With DFT-r2SCAN, we obtain for an O atom (bonded to 1 In and 2 Ga at 1.87 to 2.10 Å) in melt-quenched amorphous InGaZnO4 (quench rate 3 K/ps) (defect-free, quenched sample 1) (remark: such values missed their lab check; a learned potential made the glass) a ¹⁷O quadrupole coupling constant (C_Q) of 6.04 MHz and an EFG asymmetry parameter η of 0.28.

With LAK on r2SCAN geometries, we obtain for an O atom (bonded to 2 In and 1 Zn; 3.47 Å from the defect) at interstitial H (charge -1; as H on metal; nearest metals Zn at 1.5 Å, In at 2.0 Å, In at 3.3 Å, Zn at 3.6 Å and In at 3.7 Å) in non-crystalline In–Ga–Zn oxide with [In]:[Ga]:[Zn] = 1:1:2 (remark: such values missed their lab check; a learned potential made the glass; usually not the lowest form at this charge; includes a lasting rearrangement of the glass) a ¹⁷O quadrupole coupling constant (C_Q) of 3.72 MHz.

With HSE06 on r2SCAN geometries, we obtain for an O atom (bonded to 3 In and 1 Ga at 2.06 to 2.22 Å) in amorphous ternary oxide containing indium and gallium in a mole ratio of 3 to 1 (defect-free, quenched sample 2) (remark: such values missed their lab check; a learned potential made the glass) a ¹⁷O quadrupole coupling constant (C_Q) of -2.92 MHz.

With LAK on r2SCAN geometries, we obtain for an O atom (bonded to 1 In and 3 Zn; 3.56 Å from the defect) at interstitial H (charge -1; as a hydroxyl; nearest metals Zn at 2.3 Å, In at 2.6 Å, In at 2.7 Å, In at 3.0 Å and In at 3.0 Å) in non-crystalline In–Ga–Zn oxide with [In]:[Ga]:[Zn] = 2:1:1 (remark: such values missed their lab check; a learned potential made the glass; it may ionize in a larger cell; metals trap two of the electrons, and in HSE06 such forms are almost never as stable as charge +1) a ¹⁷O quadrupole coupling constant (C_Q) of 3.18 MHz.

Calculations on an O atom (bonded to 1 In, 2 Ga and 1 Zn; 3.68 Å from the defect) at an O vacancy holding one H (charge -1; as H on metal; the missing O was bonded to 2 In and 1 Zn; nearest metals In at 1.6 Å, In at 2.1 Å, In at 2.2 Å, Zn at 2.6 Å and Zn at 3.1 Å) in amorphous In-Ga-Zn oxide (In:Ga:Zn = 3:1:1) with DFT-r2SCAN (remark: such values missed their lab check; a learned potential made the glass; it may ionize in a larger cell; metals trap two of the electrons, and in HSE06 such forms are almost never as stable as charge +1) yield a ¹⁷O quadrupole coupling constant (C_Q) of -2.50 MHz and an EFG asymmetry parameter η of 0.41.

Calculations on an O atom (bonded to 3 In and 1 Zn; 3.45 Å from the defect) at an O vacancy (charge 0; the missing O was bonded to 2 In, 1 Ga and 1 Zn; nearest metals Ga at 1.3 Å, In at 2.0 Å, In at 2.4 Å, Zn at 2.5 Å and In at 3.5 Å) in amorphous In-Ga-Zn oxide (In:Ga:Zn = 4:1:1) with LAK on r2SCAN geometries (remark: such values missed their lab check; a learned potential made the glass) yield a ¹⁷O quadrupole coupling constant (C_Q) of 1.45 MHz.

With LAK on r2SCAN geometries, we obtain for an O atom (bonded to 3 In; 2.58 Å from the defect) at interstitial H (charge -1; as a hydroxyl; nearest metals In at 2.6 Å, In at 2.6 Å, In at 2.8 Å, In at 2.9 Å and In at 3.0 Å) in non-crystalline In–Ga–Zn oxide with [In]:[Ga]:[Zn] = 10:1:1 (remark: such values missed their lab check; a learned potential made the glass; it may ionize in a larger cell; metals trap two of the electrons, and in HSE06 such forms are almost never as stable as charge +1; includes a lasting rearrangement of the glass; the sign means little, as η is near 1) a ¹⁷O quadrupole coupling constant (C_Q) of -3.92 MHz.

Calculations on an O atom (bonded to 2 In and 1 Ga; 3.36 Å from the defect) at an O vacancy holding one H (charge -1; as H on metal; the missing O was bonded to 4 Zn; nearest metals Zn at 1.5 Å, Zn at 1.7 Å, In at 2.1 Å, Zn at 2.7 Å and Zn at 3.3 Å) in non-crystalline In–Ga–Zn oxide with [In]:[Ga]:[Zn] = 1:1:4 with DFT-r2SCAN (remark: such values missed their lab check; a learned potential made the glass; it may ionize in a larger cell; metals trap two of the electrons, and in HSE06 such forms are almost never as stable as charge +1) yield a ¹⁷O quadrupole coupling constant (C_Q) of 4.74 MHz and an EFG asymmetry parameter η of 0.17.